{"compound": "Rb3Ca2I2Cl5", "space_group": "I4/mmm, no. 139", "method": "r²SCAN+rVV10", "mean Bader basin volume (Rb) [Å³]": 30.3, "mean Bader basin volume (Ca) [Å³]": 12.7, "mean Bader basin volume (I) [Å³]": 60.2, "mean Bader basin volume (Cl) [Å³]": 34.3}
{"compound": "ordered Rb1.5Na0.5S", "space_group": "Ibam, no. 72", "method": "r²SCAN+rVV10", "mean Bader basin volume (Rb) [Å³]": 30.3, "mean Bader basin volume (Na) [Å³]": 10.0, "mean Bader basin volume (S) [Å³]": 45.1}
{"compound": "Ni2Pt2GeSi", "space_group": "P4mm", "method": "r²SCAN", "mean Bader basin volume (Ni) [Å³]": 10.6, "mean Bader basin volume (Pt) [Å³]": 18.2, "mean Bader basin volume (Ge) [Å³]": 11.9, "mean Bader basin volume (Si) [Å³]": 9.2}
{"compound": "Sr3Cu4Ge4", "space_group": "Immm, no. 71", "method": "r²SCAN", "mean Bader basin volume (Sr) [Å³]": 18.8, "mean Bader basin volume (Cu) [Å³]": 18.2, "mean Bader basin volume (Ge) [Å³]": 25.0}
{"compound": "RhPt3In2", "space_group": "Pmc21", "method": "r²SCAN", "mean Bader basin volume (Rh) [Å³]": 16.3, "mean Bader basin volume (Pt) [Å³]": 18.3, "mean Bader basin volume (In) [Å³]": 13.7}
{"compound": "ScW6Mo5", "space_group": "Immm, no. 71", "method": "r²SCAN", "mean Bader basin volume (Sc) [Å³]": 9.5, "mean Bader basin volume (W) [Å³]": 17.5, "mean Bader basin volume (Mo) [Å³]": 15.4}
{"compound": "Na3NdEr2S6", "space_group": "C2/m, no. 12", "method": "r²SCAN", "mean Bader basin volume (Na) [Å³]": 9.4, "mean Bader basin volume (Nd) [Å³]": 18.6, "mean Bader basin volume (Er) [Å³]": 14.8, "mean Bader basin volume (S) [Å³]": 33.1}
{"compound": "Rb2CuF6", "space_group": "I4/mmm, no. 139", "method": "r²SCAN", "mean Bader basin volume (Rb) [Å³]": 24.5, "mean Bader basin volume (Cu) [Å³]": 6.3, "mean Bader basin volume (F) [Å³]": 15.3}
{"compound": "C5H10Cl2CuN4", "space_group": "P-1", "method": "r²SCAN+rVV10", "mean Bader basin volume (Cu) [Å³]": 11.3, "mean Bader basin volume (C) [Å³]": 8.8, "mean Bader basin volume (N) [Å³]": 12.4, "mean Bader basin volume (H) [Å³]": 6.7, "mean Bader basin volume (Cl) [Å³]": 28.4}
{"compound": "K2Zn3S4", "space_group": "Ibam, no. 72", "method": "r²SCAN", "mean Bader basin volume (K) [Å³]": 21.5, "mean Bader basin volume (Zn) [Å³]": 13.1, "mean Bader basin volume (S) [Å³]": 30.7}
{"compound": "Ba2CaCuNi2F14", "space_group": "C2/c", "method": "r²SCAN+U", "mean Bader basin volume (Ba) [Å³]": 23.2, "mean Bader basin volume (Ca) [Å³]": 11.2, "mean Bader basin volume (Cu) [Å³]": 9.0, "mean Bader basin volume (Ni) [Å³]": 7.0, "mean Bader basin volume (F) [Å³]": 13.1}
{"compound": "Rb2Na2CeO4", "space_group": "C2/m, no. 12", "method": "r²SCAN", "mean Bader basin volume (Rb) [Å³]": 27.9, "mean Bader basin volume (Na) [Å³]": 9.4, "mean Bader basin volume (Ce) [Å³]": 16.7, "mean Bader basin volume (O) [Å³]": 18.7}
{"compound": "BaAg2", "space_group": "I4_1/amd, no. 141", "method": "r²SCAN", "mean Bader basin volume (Ba) [Å³]": 29.8, "mean Bader basin volume (Ag) [Å³]": 30.5}
{"compound": "MgSn2Te4", "space_group": "C2/m, no. 12", "method": "r²SCAN+rVV10", "mean Bader basin volume (Mg) [Å³]": 6.9, "mean Bader basin volume (Sn) [Å³]": 25.4, "mean Bader basin volume (Te) [Å³]": 39.7}
{"compound": "Nd2HfS5", "space_group": "Pnma, no. 62", "method": "r²SCAN", "mean Bader basin volume (Nd) [Å³]": 18.2, "mean Bader basin volume (Hf) [Å³]": 12.3, "mean Bader basin volume (S) [Å³]": 24.6}
{"compound": "RbLi2Be2F7", "space_group": "P2_1/c, no. 14", "method": "r²SCAN", "mean Bader basin volume (Rb) [Å³]": 26.3, "mean Bader basin volume (Li) [Å³]": 2.9, "mean Bader basin volume (Be) [Å³]": 1.3, "mean Bader basin volume (F) [Å³]": 16.3}
{"compound": "NaPdTeO6", "space_group": "P-31c, no. 163", "method": "r²SCAN", "mean Bader basin volume (Na) [Å³]": 8.4, "mean Bader basin volume (Pd) [Å³]": 10.7, "mean Bader basin volume (Te) [Å³]": 8.8, "mean Bader basin volume (O) [Å³]": 14.8}
{"compound": "SrLa2Au6", "space_group": "P6/mmm", "method": "r²SCAN", "mean Bader basin volume (Sr) [Å³]": 18.2, "mean Bader basin volume (La) [Å³]": 21.8, "mean Bader basin volume (Au) [Å³]": 26.5}
{"compound": "antifluorite dirubidium telluride", "method": "r²SCAN+rVV10", "mean Bader basin volume (Rb) [Å³]": 33.3, "mean Bader basin volume (Te) [Å³]": 69.8}
{"compound": "RuRhCuGe", "space_group": "F-43m", "method": "r²SCAN", "mean Bader basin volume (Ru) [Å³]": 15.1, "mean Bader basin volume (Rh) [Å³]": 15.1, "mean Bader basin volume (Cu) [Å³]": 10.0, "mean Bader basin volume (Ge) [Å³]": 12.0}
{"compound": "Na2BaCeBr8", "space_group": "P2/m", "method": "r²SCAN+rVV10", "mean Bader basin volume (Na) [Å³]": 10.1, "mean Bader basin volume (Ba) [Å³]": 28.6, "mean Bader basin volume (Ce) [Å³]": 18.8, "mean Bader basin volume (Br) [Å³]": 43.1}
{"compound": "YScAg4", "space_group": "Cmmm, no. 65", "method": "r²SCAN", "mean Bader basin volume (Y) [Å³]": 15.1, "mean Bader basin volume (Sc) [Å³]": 12.0, "mean Bader basin volume (Ag) [Å³]": 23.1}
{"compound": "NbCoGa", "space_group": "P6_3/mmc, no. 194", "method": "r²SCAN", "mean Bader basin volume (Nb) [Å³]": 14.2, "mean Bader basin volume (Co) [Å³]": 13.7, "mean Bader basin volume (Ga) [Å³]": 14.8}
{"compound": "C6H8N4O6S2", "space_group": "C2/c, no. 15", "method": "r²SCAN+rVV10", "mean Bader basin volume (C) [Å³]": 9.8, "mean Bader basin volume (H) [Å³]": 3.6, "mean Bader basin volume (O) [Å³]": 16.9, "mean Bader basin volume (N) [Å³]": 12.0, "mean Bader basin volume (S) [Å³]": 5.4}